First-principles data

According to r²SCAN, MnPtCuZn (space group F-43m) has an imaginary part of the interband dielectric function at 0.5 eV of 49, an imaginary part of the interband dielectric function at 0.75 eV of 42, an imaginary part of the interband dielectric function at 1 eV of 42, an imaginary part of the interband dielectric function at 1.25 eV of 38, an imaginary part of the interband dielectric function at 1.5 eV of 26 and an imaginary part of the interband dielectric function at 2 eV of 22.
At the r²SCAN level, tetragonal Al4ZnAu3Ca2 (space group P-4m2) shows an imaginary part of the interband dielectric function at 3 eV of 7.2 and an imaginary part of the interband dielectric function at 5 eV of 5.4.
At the r²SCAN level, Pd3CrS4 (space group P-43m) shows an imaginary part of the interband dielectric function at 3 eV of 8.5 and an imaginary part of the interband dielectric function at 5 eV of 2.0.
According to r²SCAN, hexagonal PtLuAs (space group P63/mmc) has an imaginary part of the interband dielectric function at 0.5 eV of 10, an imaginary part of the interband dielectric function at 0.75 eV of 34, an imaginary part of the interband dielectric function at 1 eV of 28, an imaginary part of the interband dielectric function at 1.25 eV of 18, an imaginary part of the interband dielectric function at 1.5 eV of 19 and an imaginary part of the interband dielectric function at 2 eV of 15.
According to r²SCAN, monoclinic Cu2Pd3Y2 (space group C2/m) has an imaginary part of the interband dielectric function at 3 eV of 12 and an imaginary part of the interband dielectric function at 5 eV of 6.3.
At the r²SCAN level, tetragonal Ag4Y5Ca (space group P4/mmm) shows an imaginary part of the interband dielectric function at 3 eV of 5.3 and an imaginary part of the interband dielectric function at 5 eV of 4.2.
According to r²SCAN, tetragonal InIr2Fe4Si (space group P-4m2) has an imaginary part of the interband dielectric function at 0.5 eV of 67, an imaginary part of the interband dielectric function at 0.75 eV of 41, an imaginary part of the interband dielectric function at 1 eV of 25, an imaginary part of the interband dielectric function at 1.25 eV of 23, an imaginary part of the interband dielectric function at 1.5 eV of 23 and an imaginary part of the interband dielectric function at 2 eV of 23.
According to r²SCAN, tetragonal Pt7HfSi2 (space group I4/mmm) has an imaginary part of the interband dielectric function at 0.5 eV of 20, an imaginary part of the interband dielectric function at 0.75 eV of 26, an imaginary part of the interband dielectric function at 1 eV of 28, an imaginary part of the interband dielectric function at 1.25 eV of 19, an imaginary part of the interband dielectric function at 1.5 eV of 20 and an imaginary part of the interband dielectric function at 2 eV of 27.